Calculated properties

According to ωB97M-V//ωB97X-D3(BJ), the gas-phase dissociation SH(OEt)⁻ → S(OEt) + H⁻ (remark: not checked against measurements) has a 0 K dissociation energy of 2.72 eV.
According to scalar-relativistic ωB97M-V, the Ne–Nb pair (neutral atoms, isolated) (lowest electronic state found, relative to the separated-atom limit) (remark: not checked against measurements) has an interaction energy at a separation of 1.8 Å of 2.159 eV, an interaction energy at a separation of 2 Å of 0.845 eV, an interaction energy at a separation of 2.2 Å of 0.357 eV, an interaction energy at a separation of 2.4 Å of 0.183 eV and an interaction energy at a separation of 2.6 Å of 0.116 eV.
At the r2SCAN meta-GGA level, a Si dangling bond (backed by two O and one Ge) near the interface of SiO2 on Ge(001) (1.1 Å into the amorphous SiO2 from interface 2, total charge 0, reaction: Si• + H2O → Si-OH + H) (remark: one path at one site in one model; the released atom ends up bonded, not free; not checked against measurements) shows a relative energy of the final state (zero: separated neutral dangling bond and H2O gas molecule) of -0.82 eV.
At the scalar-relativistic PBE0 level, an isolated pair of neutral K and Ti atoms (lowest electronic state found, classical scattering by the repulsive part of the potential, by centre-of-mass energy) (remark: not checked against measurements) shows a MTCS at 100 eV of 3.45 Å², a MTCS at 300 eV of 1.96 Å², a MTCS at 1000 eV of 0.956 Å² and a MTCS at 3000 eV of 0.433 Å².
At the RPBE level, pseudomorphic Rh/Cu(100) (remark: the same calculation in r2SCAN+rVV10 missed its lab check on wetting; a stack has a lower form in a 2×2 cell) shows a wetting energy per atom for monolayer 1 (relative to unstrained bulk metal, negative if wetting is favorable) of 0.46 eV, an energy change per atom on transferring metal from its unstrained bulk to monolayer 2 of 0.14 eV, a Δγ for the first monolayer, bulk-metal reference of 1.08 J/m2, a mean adatom binding energy in the first ML, gas-phase atom reference (positive = bound) of 4.53 eV and an energy per atom to bury the first monolayer beneath the top substrate layer of -0.19 eV.
At the HISS level, an yttrium–vacancy defect pair (Y_Al–Vac_Al) in w-aluminum nitride (net magnetization 3 μB (q = 0), 2 μB (q = -1)) (remark: the spin is unsure) shows a total mass-weighted distortion ΔQ (0/-1) of 1.21 amu^½ Å and a ΔR_max between charge states 0 and -1 of 0.10 Å.
At the r2SCAN meta-GGA level, a chlorine interstitial (Cl_i) in fluorite calcium fluoride shows a chlorine Bader net charge at a total defect charge of +1 of 0.35 e and a chlorine Bader net charge at a total defect charge of -1 of -0.75 e.
At the r²SCAN+rVV10 level, CO2 adsorption complex on hydroxylated wz-ZnO(10-10) (3.0 terminal OH/nm², 3.0 bridging OH/nm², 3.0 H2O/nm²) (coverage 0.75 × 10¹⁴ cm⁻², molecular state) (remark: at best metastable, as a reacted form is lower in r2SCAN+rVV10) shows a d_min(C_ads···Zn_surf), nonbonded of 3.27 Å and a largest adsorption-induced change in C-O bond length of 0.003 Å.
At the DD-PBE0 on HSE06 geometries level, oxygen-site sulfur (S_O) in c-indium oxide (charge +1, spin 1/2, about C1 symmetry, nucleus: In with 5 O at 2.08 to 2.34 Å and 1 S at 2.36 Å, 2.36 Å from the atom with the most spin) (remark: this charge is never the stable one; the isotropic part lacks core polarization) shows a Fermi contact hyperfine parameter a of ¹¹⁵In of -37.4 MHz and an axial component of the ¹¹⁵In hyperfine tensor, (A∥ − a_iso)/2 of 4.24 MHz.
According to r2SCAN meta-GGA, hafnium-site tungsten (W_Hf) in ordered Hf0.5Zr0.5O2 [No. 7] (net magnetization 2 μB (q = -2), 1 μB (q = -3)) (remark: one charge is never the lowest (negative U); the host also self-traps holes; such energies were too low in their lab check) has a vertical emission energy for radiative capture of a hole by the defect in charge state -3 of 2.99 eV.
At the LAK on r²SCAN geometries level, a Ga atom (neighbours O at 1.88, 1.92, 1.93 and 1.96 Å; nearest metal Ga at 2.87 Å; 1.7 Å from the defect) at an O vacancy (charge +1; the missing O was bonded to 2 Ga and 1 Zn; nearest metals Ga at 1.7 Å, Ga at 1.7 Å, Zn at 2.6 Å, Ga at 3.3 Å and Zn at 3.5 Å) in amorphous InGaZnO_x (In/Ga/Zn molar ratio 1/3/2) (remark: a learned potential made the glass; this form is never the stable one in HSE06) shows a s-orbital spin population in the atom's PAW sphere of 0.015 electrons, a p contribution to the atom's net spin in its projector augmented-wave (PAW) sphere of 0.017 electrons and a local d spin magnetization in the PAW sphere of 0.011 electrons.
At the HSE06 on r²SCAN geometries level, an In atom (neighbours O at 2.01, 2.06, 2.07 and 2.13 Å; nearest metal In at 3.18 Å; 3.41 Å from the defect) at an O vacancy (charge +1; the missing O was bonded to 1 In, 1 Ga and 1 Zn; nearest metals In at 2.3 Å, Zn at 2.3 Å, Ga at 2.6 Å, Zn at 3.2 Å and Zn at 3.4 Å) in amorphous InGaZnO4 of low density (5.53 g/cm³) (remark: a learned potential made the glass; it may ionize in a larger cell) shows a s-orbital spin population in the atom's PAW sphere of 0.005 electrons, a p contribution to the atom's net spin in its projector augmented-wave (PAW) sphere of 0.000 electrons and a local d spin magnetization in the PAW sphere of -0.001 electrons.
According to vdW-DF2, NH adsorbed on bare Ru(0001) (coverage 0.99 per nm², intact) (remark: the same calculation in r2SCAN+rVV10 missed its lab check) has an E_slab+ads − E_slab − E_ads,free of -4.68 eV.
According to B2GP-PLYP-D3(BJ)//ωB97X-D3(BJ), the electron-induced loss of a singly charged chlorine cation from gas-phase SnOCl leaving neutral SnO and 2 free electrons (remark: not checked against measurements) has a thermodynamic threshold (T = 0 K) of 14.52 eV.
According to DFT-LDA, wurtzite-type GaN with indium substituted on 16.7% of the cation sites ((0001) thin film under 0% biaxial strain, one quasirandom Ga40In8N48 supercell, monodomain state) (remark: the same calculation in r2SCAN+rVV10 missed its lab check) has an out-of-plane d33,f of a substrate-clamped film of 2.45 pm/V.
At the transition-state theory with Eckart tunneling on CCSD(T)//ωB97X-D3(BJ) level, the gas-phase reaction HfCl4 + SiH3OH → Hf(OSiH3)Cl3 + HCl (second reactant: a molecular model of a lone silanol, in its smallest model; surface modeled: silica) (remark: not checked against measurements; its basis overbinds saddles with such heavy atoms, so the barrier is probably too low) shows a log10 rate constant (cm3 molecule-1 s-1, 100 °C, high-P limit) of -13.5, a log10 rate constant (cm3 molecule-1 s-1, 200 °C, high-P limit) of -13.6, a log10 rate constant (cm3 molecule-1 s-1, 300 °C, high-P limit) of -13.7 and a log10 rate constant (cm3 molecule-1 s-1, 400 °C, high-P limit) of -13.8.
At the RPBE on rescaled rev-vdW-DF2 geometries level, the Ti_Sc defect 4.9 Å beneath the Al/Sc-terminated (111) surface of Al3Sc (remark: the same calculation in rev-vdW-DF2 missed its lab check on pure metals) shows a substitutional energy of Ti at the Sc site (μ_Ti and μ_Sc from the pure solids) of 0.25 eV.
According to PBEsol on r²SCAN geometries, one impact of a neutral 15 eV He atom on clean W(100) surface (incident along the normal, on a line that passes 0.70 Å from W at the top and 1.57 Å from W 1.5 Å below the top, slab at 0 K, at the moment of the greatest force on the projectile) (remark: not checked against measurements; one trajectory, not a mean) has a PE vs. resting slab + distant projectile of 9.67 eV.
At the HSE06-D3(BJ)//r²SCAN+rVV10 level, the reaction O-H* + HfCp2Cl2 → O-Hf(C5H5)2Cl* + HCl (HfCp2Cl2 = dichlorobis(cyclopentadienyl)hafnium) at a full inhibitor layer of butanethiol (bound by BuSH + OH* → C4H9S* + H2O; 3.3 per nm²), less one molecule per cell, on amorphous HfO2 with 6.7 OH/nm² (lateral cell area: 1.19 nm²) (remark: not checked against measurements; from a constrained structure, not a true saddle; one patch of a glass that a learned potential made) shows a transition-state energy relative to the separated reactants of -0.85 eV, a surface reaction barrier starting from the adsorbed state of 0.08 eV and a shift of the transition-state energy by the inhibitor, inhibited less uninhibited surface, each at its best site of -0.05 eV.
According to scalar-relativistic r²SCAN, the C–Se pair (neutral atoms, isolated) (lowest state found, a positive value means Se is the positive end of the dipole) has a dipole moment with the atoms 0.4 Å apart of 0.10 D, a dipole moment with the atoms 0.45 Å apart of 0.92 D, a dipole moment with the atoms 0.5 Å apart of -4.84 D, a dipole moment with the atoms 0.6 Å apart of -3.92 D, a dipole moment with the atoms 0.7 Å apart of -1.24 D and a dipole moment with the atoms 0.8 Å apart of 1.63 D.
At the rev-vdW-DF2 level, an ordered monolayer of the carboxylic acid C19H38O2 (R-COOH → RCOO* + ½ H2, R = octadecyl) on bare Au(111) surface (packing density 5.49 molecules/nm², 2 per supercell) (remark: without the herringbone reconstruction) shows a no. of gauche bonds in tails of 0 per cell, an average number of bonds to the surface of 2 per molecule and an average O(molecule)–Au(surface) bond distance of 2.23 Å.
At the GGA-PBEsol level, O segregated at the Σ5 (210)[001] symmetric tilt grain boundary in bcc Mo (A = 0.89 nm² per solute) (remark: only its sign in r2SCAN was checked against measurements) shows a Rice-Wang embrittlement energy per solute atom, signed negative for embrittlers and positive for cohesion enhancers, solute not redistributed after cleavage of -1.52 eV.
According to r2SCAN meta-GGA, oxygen at the coincidence-lattice interface between the (001) faces of W and TiN (solute coverage 1 atom per 0.80 nm², 8:9 coincidence cell, 45° rotation, TiN strained -0.2% and -0.2%) (remark: this method missed its lab check; an idealized interface, with no sites tried inside the TiN) has a change in ideal work of separation per segregant atom, Rice-Wang thermodynamic model, segregant on the TiN fracture surface (negative if embrittling) of -0.04 eV and an areal change in work of separation caused by the solute (negative if embrittling), solute on the TiN fracture surface of -0.01 J/m2.
At the HSE06 on r²SCAN geometries level, an O atom (bonded to 1 In and 2 Ga; to 2 In and 1 Ga without the defect; 2.46 Å from the defect) at interstitial H (charge -1; as H on metal; nearest metals In at 1.8 Å, In at 2.2 Å, Ga at 2.9 Å, In at 3.0 Å and Zn at 3.7 Å) in amorphous In-Ga-Zn oxide (In:Ga:Zn = 3:1:1) (remark: such values missed their lab check; a learned potential made the glass; usually not the lowest form at this charge; includes a lasting rearrangement of the glass) shows a ¹⁷O NMR quadrupolar coupling parameter C_Q of 5.28 MHz.
According to PBE0-D3(BJ)/SMD//B3LYP-D4 with no outer waters, the aqueous conversion of [CeF3(H2O)3] (distorted octahedral, doublet) to [CeF3(H2O)4] (pentagonal bipyramidal, doublet) (reaction balanced with liquid water) (remark: not checked against measurements) has a ΔG°(25 °C) of 8.4 kJ mol⁻¹.
At the HSE06 on r²SCAN+rVV10 geometries level, oxygen-deficient ferroelectric o-phase Hf0.75Zr0.25O2 (Pca2_1), uncompensated, O-site vacancy fraction 1.56% (unstressed, one Hf24Zr8O63 SQS, uniform polarization inversion, SA-type oxygen displacement across the cation planes, Pbcm structure on the path) (remark: not checked against measurements) shows a ferroelectric switching energy barrier of 183.5 meV per formula unit.
At the PBE0-D3(BJ) on r²SCAN+rVV10 geometries level, the reaction Si-O + H2 → Si-H + H-O of one molecule with one Si-O bond in porous methylated silica glass (SiCOH) containing two CH3 groups per three Si (modeled by Si27C18O45H54) (for one representative 1.63 Å Si–O bond, attacked Si coordinated by 3 O and 1 C, leaving O by 2 Si, Si–O–Si angle 133°) (remark: not checked against measurements; the glass is a bond-switching model) shows an energy of the pre-reaction complex relative to the gas-phase molecule and the bare glass of -0.10 eV.
At the harmonic transition-state theory on rev-vdW-DF2 level, the conversion of surface-bound TiCpCl3 and AlH3 to surface-bound TiCpCl2 and AlH3Cl on the aluminum-terminated (110) face of γ-phase TiAl (remark: this method missed its lab check on barriers; the path may rise further; only an estimate, as no saddle converged; further bonds break past the saddle) shows a log10 k_fwd (s⁻¹ per site, unit coverages) at 200 °C of 8.7, a log10 k_fwd (s⁻¹ per site, unit coverages) at 300 °C of 9.3 and a log10 k_fwd (s⁻¹ per site, unit coverages) at 400 °C of 9.8.
At the HSE06 on r²SCAN geometries level, InGaZnO4 in the R3m structure with 25% Al occupancy of the Zn positions (dopant density 3.1×10²¹ cm⁻³) (Ga and Zn on separate crystal planes, periodically arranged neutral dopants, cell fixed to the undoped r2SCAN one, spin-orbit interaction omitted) (remark: not checked against measurements) shows a ratio of free-electron concentration to dopant concentration of 1 and a calculated undoped band-gap energy E_g0 of 2.996 eV.
At the rev-vdW-DF2 level, CHOH(ads) → CH(ads) + OH(ads) on RhSi(011) with Si termination, MnP structure type, axes b < a < c (remark: not checked against measurements) shows a reaction energy with each species adsorbed separately of -0.78 eV.
At the r²SCAN+rVV10 level, the coincidence interface of tetragonal MoSi2(110) with Si-terminated 3C-SiC(111) (matched at 4:9 surface cells, rotated by 0.1°, SiC strained by -2% and -2.3%) (remark: not checked against measurements; an idealized interface) shows a work of separation on the MoSi2 side of the interface, with the MoSi2 interfacial layer left behind of 4.60 J/m2.
According to r2SCAN meta-GGA, V_O in a-Ga2O3 (realization no. 7 of the 180-atom cell) (remark: a learned potential made the glass; not checked against measurements; corrected for the glass's own relaxation) has a long-range migration barrier from the lowest-energy site, charge state +2 of 1.51 eV.